We ran r²SCAN on Sc₃Sn intermetallic (Pm3̄m, no. 221) (remark: doubtful: it includes the strain energy of another functional's geometry) and found that its formation energy from the elements is -0.43 eV atom⁻¹.

When SnNi2S3 (P-3m1) is calculated with DFT-LDA (remark: doubtful: it includes the strain energy of another functional's geometry), the formation energy from the elements is -0.58 eV atom⁻¹.

We ran SevenNet-l3i5 (machine-learned potential) on gold copper silicide (Au₂Cu₈Si) (C2/m, no. 12) and found that its formation energy from the elements is -0.02 eV atom⁻¹.

When Hf₄Se₃STe₄ (Cm, no. 8) is calculated with PET-MAD-S 1.6 (machine-learned potential) (remark: doubtful: it includes the strain energy of another functional's geometry), the formation energy from the elements is -1.30 eV atom⁻¹.

We ran r²SCAN on melilite-type Ba₂MgGe₂O₇ and found that its formation energy from the elements is -2.64 eV atom⁻¹.

When NbV3O10 (P1) is calculated with r²SCAN, the formation energy from the elements is -2.58 eV atom⁻¹.

When Ca₂CdPSb (Cmc2₁, no. 36) is calculated with r²SCAN, the formation energy from the elements is -1.01 eV atom⁻¹.

When Y₈C₃NSe₄ (R3̄m, no. 166) is calculated with PET-MAD-S 1.6 (machine-learned potential), the formation energy from the elements is -1.60 eV atom⁻¹.

When SrMg₄Ga₂ intermetallic (Cmmm, no. 65) is calculated with GGA-PBEsol, the formation energy from the elements is -0.24 eV atom⁻¹.

We ran r²SCAN on Sn7C (P-43m) and found that its formation energy from the elements is 0.41 eV atom⁻¹.

When RuCo₃Ni₃ intermetallic (R3m, no. 160) is calculated with r²SCAN (remark: doubtful), the formation energy from the elements is 0.10 eV atom⁻¹.

We ran PET-OMat-S (machine-learned potential) on LaYFe2CGe2 (Cm) and found that its formation energy from the elements is -0.59 eV atom⁻¹.

When CoNi2Cu (R-3m) is calculated with r2SCAN+rVV10, the formation energy from the elements is 0.02 eV atom⁻¹.

We ran vdW-DF3-opt1 on Sr₂Zn₂In₃Ga₃ intermetallic (C2, no. 5) and found that its formation energy from the elements is -0.37 eV atom⁻¹.

When Sr6LiMgPd6 (C2/m) is calculated with HSE, the formation energy from the elements is -0.66 eV atom⁻¹.

When La₄Y₄SnGe₃O₂ (Amm2, no. 38) is calculated with GAM (remark: doubtful: it includes the strain energy of another functional's geometry), the formation energy from the elements is -1.05 eV atom⁻¹.